Calculated properties

NbZrHf$_2$Sr$_4$O$_{12}$ [#139] by revPBE (remark: doubtful: it includes the strain energy of another functional's geometry) => formation energy referenced to the P4/mmm phases of Sr$_2$HfNbO$_6$ and Sr$_2$HfZrO$_6$ 11.33 meV atom⁻¹